{"formula": "CrFe2AlB4", "sg": "Pmmm", "case": "Ga substituting for Al, 1 in 4", "xc": "r2SCAN", "substitutional energy [eV]": 0.9}
{"formula": "Mo1 Se8 Ti1 W2", "sg": "Pmm2", "case": "neutral selenium self-interstitial, 24-site supercell, all Δμ = 0 relative to the elemental phases", "xc": "rVV10", "remark": "doubtful: the cells may differ in a second way, such as a distortion that only some of them made, so their differences needn't come from the stated change", "defect formation enthalpy ΔH_f [eV]": 2.8}
{"formula": "Ag2 Be1 Se4 Si1", "sg": "I-4", "case": "substitutional bromine on the selenium site, sublattice concentration 1/16", "xc": "SCAN+rVV10", "net spin magnetic moment per cell [μ_B]": 1, "highest spin magnetic moment among all atomic sites [μ_B]": 0.241}
{"formula": "W2ReS4Se2", "sg": "Cm", "case": "sheet, 2 layers", "xc": "rVV10", "theoretical energy band gap [eV]": 0.0}
{"formula": "As4 Co1 Fe1", "sg": "P2/m", "case": "neutral missing arsenic atom (next to 1 As, 2 Co and 1 Fe), cell size N_atoms = 24", "xc": "PBEsol+DMFT", "largest long-lived d-shell local moment in the paramagnetic state [μ_B]": 0.784, "largest instantaneous d-shell moment m_inst [μ_B]": 1.744}
{"formula": "Bi1 S2 Sb3 Se4", "sg": "Pm", "xc": "PET-OMat-S+D3(BJ) (machine-learned potential)", "G_VRH [GPa]": 17.11, "Hill-averaged Young's modulus [GPa]": 44.11, "highest Γ-point phonon frequency of the simulation cell [cm^-1]": 251.4, "Sb2SSe2–Bi2SSe2 mixing energy (R3m endmembers as reference) [meV atom⁻¹]": 1.842, "Poisson's ratio ν_H in the Hill approximation": 0.289}
{"formula": "S1 Se3 Sn1 Ti1", "case": "nanosheet", "xc": "HSE12s", "remark": "doubtful", "E_vac − E_F [eV]": 6.2}
{"formula": "chromium gallium carbide MAX phase", "case": "substitutional mercury on the gallium site, sublattice concentration 1/8", "xc": "PBEsol", "remark": "doubtful: the cells may be in different spin or electronic states, so their differences needn't come from the stated change", "substitutional energy [eV]": 1.1}
{"formula": "Cu3Au-type TiPt3", "case": "substitutional beryllium on the platinum site, sublattice concentration 1/24", "xc": "r2SCAN", "cell length a [angstrom]": 3.909, "mean distance between the dopant and its 12 nearest neighbours [angstrom]": 2.720, "relative variation of the volume per atom [%]": -0.937}
{"formula": "Ag1 Ga1 Se4 Zn2", "sg": "Pm", "case": "substitutional bromine on the selenium site (next to 1 Ga and 3 Zn), sublattice concentration 1/16", "xc": "mBEEF", "theoretical energy separation between the highest filled and lowest empty states [eV]": 0.000}
{"formula": "SnPtS2Se2", "sg": "C2/m", "case": "sheet, 2 layers", "xc": "HSE06+D3", "absorptance of the freestanding film at 589 nm [%]": 0.524, "absorptance of the freestanding film at 193 nm [%]": 21.60}
{"formula": "Ta2Si (ditantalum silicide)", "sg": "I4/mcm", "case": "substitutional beryllium on the silicon site, Be doping level: 12.5%", "xc": "PBEsol", "DOS within ~0.4 eV of E_F [states/eV per atom]": 0.566}
{"formula": "ordered Ge0.9375Si0.0625", "sg": "Fmm2", "case": "neutral missing germanium atom (site 3 of 5), cell size N_atoms = 32", "xc": "r2SCAN", "average displacement of first-nearest-neighbor atoms away from the defect site [angstrom]": -0.257, "largest host-atom relaxation distance [angstrom]": 0.319}
{"formula": "β-indium(II) selenide", "case": "substitutional cobalt on the selenium site, Co doping level: 25%", "xc": "PBEsol0", "remark": "doubtful", "net spin magnetic moment per cell [μ_B]": 0.000, "highest spin magnetic moment among all atomic sites [μ_B]": 0.000}
{"formula": "O6 Sc1 Sr2 Ti1", "sg": "Fm-3m", "xc": "HSE06", "highest Γ-point phonon frequency of the simulation cell [cm^-1]": 811.4, "Poisson's ratio ν_H in the Hill approximation": 0.264, "longitudinal sound speed in the polycrystalline material [km s⁻¹]": 7.674, "transverse acoustic velocity v_T in polycrystalline form [km s⁻¹]": 4.343, "Debye temperature Θ_D from the average sound velocity [K]": 615.4}
{"formula": "Ga2 Pd2 Pt1 Rh1", "case": "(110)-oriented film, ~7 Å thick, indexed on the ordered crystal's axes, outermost Ga replaced by Al", "xc": "r2SCAN", "DOS within ~0.2 eV of E_F [states/eV per atom]": 0.529}
{"formula": "Al4 As1 In8 P6 Sb5", "sg": "Cm", "xc": "r2SCAN", "V/N [Å3/atom]": 28}
{"formula": "Ag4 Al1 Ga3 Se8", "sg": "P1", "xc": "PET-OMAD-S (machine-learned potential)", "transverse acoustic velocity v_T in polycrystalline form [km s⁻¹]": 1.740, "Debye temperature Θ_D from the average sound velocity [K]": 201.5}
{"formula": "In1 Pt2 Ti2", "sg": "P4/mbm", "xc": "PET-MAD-S 1.6 (machine-learned potential)", "remark": "without LO-TO splitting", "highest Γ-point phonon frequency [cm^-1]": 293}
{"formula": "In1 Pd4 Pt2", "sg": "C2/m", "case": "(1 1 0) facet, t_film = 10.7 Å", "xc": "r²SCAN+SOC", "DOS within ~0.2 eV of E_F [states/eV per atom]": 1.064}
{"formula": "Ga5AlN3As3", "sg": "P31m", "xc": "PET-MAD-S 1.6 (machine-learned potential)", "G_VRH [GPa]": 52.43, "Hill-averaged Young's modulus [GPa]": 134.4, "elastic modulus C11 [GPa]": 165.3, "elastic modulus C12 [GPa]": 65.91, "elastic modulus C13 [GPa]": 61.14, "elastic modulus C33 [GPa]": 224.6}
{"formula": "Ir1 Na1 S2", "sg": "P-3m1", "case": "(10-10) facet, t_film = 15.7 Å", "xc": "PBEsol", "conduction band minimum below the vacuum level [eV]": 4.2}
{"formula": "Au3 La3 Mg2 Sn1", "sg": "Amm2", "xc": "r²SCAN+SOC", "DOS within ~0.4 eV of E_F [states/eV per atom]": 0.590}
{"formula": "Ir3 V1", "sg": "Pm-3m", "xc": "PBEsol+DMFT", "largest long-lived d-shell local moment in the paramagnetic state [μ_B]": 0.143, "largest instantaneous d-shell moment m_inst [μ_B]": 1.816}